First-principles data

formula & space group & theory & net spin moment [μ_B/atom] \\
\hline
CoZnCr4O8 & F-43m & r²SCAN & 1.07 \\
rhombohedral silver nickel fluoride (Ag₅NiF₈) & R-3m, rhombohedral & r²SCAN & 0.21 \\